Simulation summary

Mg and Ta co-doped wurtzite AlN (25% and 12.5% of cation sites, respectively), (0001) film, 0% epitaxial strain, one Al30Mg12Ta6N48 SQS supercell, single-domain state by r2SCAN meta-GGA (remark: the same calculation in r2SCAN+rVV10 missed its lab check) => piezoelectric constant d33,f of a clamped film (along its normal) 8.34 pm/V
gas-phase reaction WCl5(NHtBu) → WCl5 + NHtBu by ωB97M-V//PBE0-D3(BJ) (remark: not checked against measurements; unsure, as CCSD(T) disagrees; spin-orbit coupling is treated only roughly) => bond dissociation enthalpy at 298 K 186.9 kJ/mol, Gibbs energy of reaction at 298 K and 1 bar 130 kJ/mol, Gibbs energy of reaction at 500 K and 1 bar 90 kJ/mol, Gibbs energy of reaction at 700 K and 1 bar 51 kJ/mol
corundum-type gallium oxide, Hf incorporated on the Ga sublattice (Hf_Ga) by HSE06 hybrid DFT => distance from the Hf atom to its nearest neighbour, O (charge +1) 1.99 Å, displacement of the Hf atom from the lattice site (charge +1) 0.04 Å
free-standing (010) slab of monoclinic (P21/c) ZrO2 with 6 cation layers, H2O adsorbed on both faces, 3 per 27 Å² on each by LDA on r²SCAN+rVV10 geometries (remark: not checked against measurements) => energy relative to the bulk monoclinic (P21/c) phase and free H2O at 0 K -296.4 meV per cation
wurtzite aluminum nitride (P63mc), N self-interstitial (N_i), global-minimum configuration found for each charge state by HSE06 hybrid DFT (remark: not checked against measurements) => relaxation volume (charge 0) 10.9 Å³, slope of the formation energy with tensile biaxial strain in the (001) plane (charge 0) -251 meV/%, slope of the formation energy with tensile strain under uniaxial stress along [100] (charge 0, minimum over orientations) -115 meV/%, slope of the formation energy with tensile strain under uniaxial stress along [100] (charge 0, maximum over orientations) -37 meV/%
wurtzite gallium nitride, Cr incorporated on the Ga sublattice (Cr_Ga), M_tot = 2 μ_B at q = +1, M_tot = 3 μ_B at q = 0 by HSE06 hybrid DFT (remark: such energies were too low in their lab check) => vertical emission energy if radiative (electron capture at charge +1) 0.42 eV, vertical photoionization energy (electron release from charge 0) 1.95 eV, vertical emission energy if radiative (hole capture at charge 0) 1.26 eV, vertical photoionization energy (hole release from charge +1) 2.80 eV
gas-phase reaction WF5(NEtMe) → WF5 + NEtMe by PBE0-D3(BJ) (remark: not checked against measurements) => bond dissociation enthalpy at 298 K 293.3 kJ/mol, reaction entropy at 298 K and 1 bar 204 J/(mol K)
the gas-phase reaction TiH(NMe2)3 → Ti(NMe2)2 + HNMe2 by ωB97M(2)//PBE0-D3(BJ) (remark: not checked against measurements; the saddle lies below the separated products; the program warned about an electronic state; the products need a change of spin) => activation enthalpy at 298 K (one step) 209.0 kJ/mol
HCOOH* → HCO* + OH* on Ru(0001) by harmonic transition-state theory on rev-vdW-DF2 (remark: this method missed its lab check on barriers) => log10 of the forward rate constant in s⁻¹ (200 °C) 9.7, log10 of the forward rate constant in s⁻¹ (300 °C) 10.1, log10 of the forward rate constant in s⁻¹ (400 °C) 10.4, log10 of the backward rate constant in s⁻¹ (300 °C, per site at unit coverages) 5.6, log10 of the reaction probability per collision from the gas (300 °C) -0.1
4H-silicon carbide (P63mc), P incorporated on the Si sublattice (P_Si), 1×10²⁰ cm⁻³ defects of charge +1 on quasi-cubic Si sites of the 4H lattice, mean over crystal directions, ignoring scattering by free carriers by PBEsol (partly with r²SCAN force constants) + T-matrix and Boltzmann transport (remark: the same calculation in r2SCAN missed its lab check on dopants that give free carriers) => lattice thermal conductivity at 300 K (with only the defect's mass change) 421 W/(m K)
W_4/α-Al2O3(0001) (clean surface), lowest-energy structure found, unreacted with the surface by DFT (PBEsol) (remark: the same calculation in r2SCAN+rVV10 missed its lab check) => binding energy per atom against isolated adatoms (positive if bound) 3.31 eV, energy to detach one atom as an isolated adatom 4.64 eV, energy per atom relative to the bulk metal 3.29 eV, binding energy per atom against free atoms (positive if bound) 5.86 eV, energy to split into adsorbed clusters of 2 and 2 atoms 5.86 eV
a-SiO2 terminated by OH at an areal density of 4.1 nm⁻², band of the O-C stretch of CH3 bonded to O (mixed with the antisymmetric Si-O stretch of O bonded to two Si; the lower in wavenumber of 2 such; one mode per cell) at the reacting site after the step O-H* + SiPh(OMe)3 → O-SiPh(OMe)2* + MeOH, 1.5 nm² per periodic cell by rev-vdW-DF2 (remark: one small patch, and a learned potential made the glass; the product may have lower forms) => mean length of the stretching bonds 1.448 Å